crystal; case; theory; remark; result
amorphous 5:1:6 indium-gallium-zinc oxide; "O atom (bonded to 2 In and 2 Zn; 2.75 Å from the defect) at interstitial H (charge -1; as H on metal; nearest metals In at 1.9 Å, In at 1.9 Å, In at 2.8 Å, Zn at 3.0 Å and Zn at 3.2 Å)"; HSE06 on r2SCAN geometries; "such values missed their lab check; a learned potential made the glass; usually not the lowest form at this charge; the sign means little, as η is near 1"; quadrupole coupling C_Q of ¹⁷O 0.83 MHz
amorphous 2:3:1 indium-gallium-zinc oxide; "O atom (bonded to 1 In and 2 Ga; 2.55 Å from the defect) at interstitial H (charge +1; as a hydroxyl; nearest metals Ga at 2.6 Å, In at 2.6 Å, Ga at 2.7 Å, In at 2.8 Å and In at 3.0 Å)"; LAK on r2SCAN geometries; "such values missed their lab check; a learned potential made the glass"; quadrupole coupling C_Q of ¹⁷O 4.16 MHz
amorphous InGaZnO4 (cooled at 270 K/ps); O atom (bonded to 2 In and 1 Ga at 1.84 to 2.20 Å), defect-free, quenched sample 1; HSE06 on r2SCAN geometries; "such values missed their lab check; a learned potential made the glass; the sign means little, as η is near 1"; quadrupole coupling C_Q of ¹⁷O 6.07 MHz
gallium zinc oxide (amorphous, 1 Ga per 2 Zn); O atom (bonded to 2 Ga and 1 Zn at 1.86 to 1.93 Å), defect-free, quenched sample 1; r2SCAN with semicore states; "such values missed their lab check; a learned potential made the glass"; quadrupole coupling C_Q of ¹⁷O 5.73 MHz
amorphous In-Zn oxide (In:Zn = 1:5); O atom (bonded to 1 In and 3 Zn at 1.92 to 2.09 Å), defect-free, quenched sample 1; HSE06 on r2SCAN geometries; "such values missed their lab check; a learned potential made the glass"; quadrupole coupling C_Q of ¹⁷O 2.17 MHz
amorphous In-Ga-Zn oxide (In:Ga:Zn = 3:1:2); "O atom (bonded to 2 In and 1 Ga; 3.34 Å from the defect) at an O vacancy holding one H (charge -1; as H on metal; the missing O was bonded to 2 In and 2 Zn; nearest metals In at 1.3 Å, In at 1.7 Å, In at 2.8 Å, Zn at 3.8 Å and Ga at 3.8 Å)"; r2SCAN meta-GGA; "such values missed their lab check; a learned potential made the glass; metals trap two of the electrons, and in HSE06 such forms are almost never as stable as charge +1"; "quadrupole coupling C_Q of ¹⁷O 4.93 MHz; field-gradient asymmetry η 0.57"
amorphous 1:3:6 indium-gallium-zinc oxide; "O atom (bonded to 4 Zn; 3.74 Å from the defect) at an O vacancy holding two H (charge +2; as one H on metal and a hydroxyl; the missing O was bonded to 1 Ga and 3 Zn; nearest metals Ga at 1.7 Å, Zn at 2.0 Å, Zn at 2.1 Å, Zn at 2.4 Å and Ga at 3.3 Å)"; LAK on r2SCAN geometries; "such values missed their lab check; a learned potential made the glass; includes a lasting rearrangement of the glass; the sign means little, as η is near 1"; quadrupole coupling C_Q of ¹⁷O -2.35 MHz
amorphous 1:3:2 indium-gallium-zinc oxide; "O atom (bonded to 1 In, 1 Ga and 1 Zn; 3.69 Å from the defect) at an O vacancy (charge +2; the missing O was bonded to 1 In, 1 Ga and 1 Zn; nearest metals In at 2.4 Å, Zn at 2.4 Å, Ga at 3.2 Å, Ga at 3.3 Å and In at 3.4 Å)"; r2SCAN meta-GGA; "such values missed their lab check; a learned potential made the glass; includes a lasting rearrangement of the glass"; "quadrupole coupling C_Q of ¹⁷O 5.50 MHz; field-gradient asymmetry η 0.46"
indium gallium oxide (amorphous, 1 In per 2 Ga); "O atom (bonded to 1 In and 2 Ga; 3.30 Å from the defect) at interstitial H (charge -1; as a hydroxyl; nearest metals Ga at 2.3 Å, Ga at 2.6 Å, Ga at 2.7 Å, In at 2.8 Å and Ga at 3.1 Å)"; LAK on r2SCAN geometries; "such values missed their lab check; a learned potential made the glass; metals trap two of the electrons, and in HSE06 such forms are almost never as stable as charge +1; includes a lasting rearrangement of the glass"; quadrupole coupling C_Q of ¹⁷O 2.19 MHz
amorphous In-Ga-Zn oxide (In:Ga:Zn = 1:1:4); O atom (bonded to 1 Ga and 3 Zn at 1.81 to 2.23 Å), defect-free, quenched sample 1; LAK on r2SCAN geometries; "such values missed their lab check; a learned potential made the glass"; quadrupole coupling C_Q of ¹⁷O -2.12 MHz
indium zinc oxide (amorphous, 1 In per 3 Zn); O atom (bonded to 1 In and 3 Zn at 1.94 to 2.40 Å), defect-free, quenched sample 2; LAK on r2SCAN geometries; "such values missed their lab check; a learned potential made the glass; the sign means little, as η is near 1"; quadrupole coupling C_Q of ¹⁷O -1.22 MHz
amorphous 10:1:1 indium-gallium-zinc oxide; "O atom (bonded to 4 In; 3.75 Å from the defect) at an O vacancy (charge +2; the missing O was bonded to 4 In; nearest metals In at 2.3 Å, In at 2.4 Å, In at 2.4 Å, In at 2.8 Å and In at 3.4 Å)"; HSE06 on r2SCAN geometries; "such values missed their lab check; a learned potential made the glass"; quadrupole coupling C_Q of ¹⁷O 2.38 MHz
indium gallium oxide (amorphous, 1 In per 1 Ga); O atom (bonded to 2 In and 1 Ga at 1.83 to 2.10 Å), defect-free, quenched sample 4; LAK on r2SCAN geometries; "such values missed their lab check; a learned potential made the glass"; quadrupole coupling C_Q of ¹⁷O 4.53 MHz
amorphous 5:1:3 indium-gallium-zinc oxide; "O atom (bonded to 2 In and 1 Ga; 3.30 Å from the defect) at an O vacancy holding one H (charge +1; as H on metal; the missing O was bonded to 1 Ga and 2 Zn; nearest metals Ga at 1.8 Å, Zn at 2.0 Å, Zn at 2.3 Å, Zn at 2.9 Å and Zn at 3.2 Å)"; HSE06 on r2SCAN geometries; "such values missed their lab check; a learned potential made the glass"; quadrupole coupling C_Q of ¹⁷O -4.21 MHz
amorphous 1:1:2 indium-gallium-zinc oxide; "O atom (bonded to 2 In, 1 Ga and 1 Zn; 3.99 Å from the defect) at an O vacancy (charge +2; the missing O was bonded to 1 In, 1 Ga and 2 Zn; nearest metals Zn at 2.4 Å, In at 2.4 Å, Zn at 2.6 Å, Ga at 2.8 Å and Ga at 3.6 Å)"; LAK on r2SCAN geometries; "such values missed their lab check; a learned potential made the glass; includes a lasting rearrangement of the glass"; quadrupole coupling C_Q of ¹⁷O 2.41 MHz
indium gallium oxide (amorphous, 1 In per 5 Ga); "O atom (bonded to 1 In and 2 Ga; 2.83 Å from the defect) at an O vacancy holding one H (charge +1; as H on metal; the missing O was bonded to 3 Ga; nearest metals Ga at 1.8 Å, Ga at 2.2 Å, Ga at 2.3 Å, Ga at 2.8 Å and Ga at 3.4 Å)"; r2SCAN meta-GGA; "such values missed their lab check; a learned potential made the glass; the sign means little, as η is near 1"; "quadrupole coupling C_Q of ¹⁷O 5.67 MHz; field-gradient asymmetry η 0.95"